Ba3Nb8O13 in No. 139, compare: mixture | RPBE against the same mixture | energy above the competing-phase mixture (RPBE) 33 meV per atom
YNbSi in P4/nmm, compare: mixture | RPBE against the same mixture | energy above the competing-phase mixture (RPBE) -24 meV per atom